Computed values

r²SCAN gives Sr3Cu2O4 [P4/mmm, no. 123] a density of 5.14 g/cm³, an energy above competing phases of 199 meV/atom and a cohesive energy of 4.73 eV/atom. r²SCAN gives Nb13B2N5 [P3] a density of 8.02 g/cm³, an energy above competing phases of 65 meV/atom, a cohesive energy of 6.90 eV/atom and a states at Fermi level of 0.44 per eV per atom. r²SCAN gives Ni3Ga2Ge [Pnma, no. 62] a density of 8.16 g/cm³, an energy above competing phases of 21 meV/atom, a cohesive energy of 4.26 eV/atom and a states at Fermi level of 0.42 per eV per atom. r²SCAN predicts that Ru3Au5 [P4/mmm, no. 123] has a density of 15.30 g/cm³, an energy above competing phases of 339 meV/atom, a cohesive energy of 4.16 eV/atom and a states at Fermi level of 0.72 per eV per atom. r²SCAN gives WMo2N [C222_1, no. 20] a density of 12.30 g/cm³, an energy above competing phases of 121 meV/atom, a cohesive energy of 6.16 eV/atom and a states at Fermi level of 0.59 per eV per atom. r2SCAN+rVV10 predicts that Na19Sm13Bi8O40 [P1, no. 1] has a density of 6.57 g/cm³ and an energy above competing phases of 42 meV/atom. r2SCAN+rVV10 gives K4Mo2O5(O2)3 [P1, no. 1] (spin-restricted) a density of 3.29 g/cm³ and a cohesive energy of 4.52 eV/atom. r²SCAN predicts that FeHf2ZrN5 [C2/m, no. 12] has a density of 8.35 g/cm³, an energy above competing phases of 29 meV/atom and a cohesive energy of 6.67 eV/atom. PBEsol gives Ta2MoFe6 [R-3m] a density of 11.98 g/cm³, an energy above competing phases of 7 meV/atom and a states at Fermi level of 1.24 per eV per atom. r²SCAN gives BaTi4Cu2 [P6_3/mmc, no. 194] a density of 4.88 g/cm³, an energy above competing phases of 256 meV/atom, a cohesive energy of 3.92 eV/atom and a states at Fermi level of 0.84 per eV per atom. r²SCAN gives Sr3WCr2MnCu2 [P-3m1, no. 164] a density of 5.13 g/cm³, an energy above competing phases of 76 meV/atom, a cohesive energy of 3.45 eV/atom and a states at Fermi level of 0.35 per eV per atom. r²SCAN predicts that Sr2YBiSe5 [Cmc2_1, no. 36] has a density of 5.40 g/cm³, an energy above competing phases of 36 meV/atom and a cohesive energy of 4.28 eV/atom. r²SCAN predicts that Lu2ZrO5 [I-4m2, no. 119] has a density of 8.24 g/cm³, an energy above competing phases of 150 meV/atom and a cohesive energy of 7.25 eV/atom. r²SCAN predicts that AgF2 [P4_12_12, no. 92] has a density of 5.77 g/cm³, an energy above competing phases of 20 meV/atom and a cohesive energy of 2.83 eV/atom. As measured, AgF2 (orthorhombic, Pbca) has a density of 5.942 g/cm³. r²SCAN predicts that dolomite-type MgSn(BO3)2 has a density of 4.52 g/cm³, an energy above competing phases of -22 meV/atom and a cohesive energy of 5.96 eV/atom. r²SCAN predicts that Dy2MoO5 [P4/m, no. 83] has a density of 7.94 g/cm³ and an energy above competing phases of 28 meV/atom.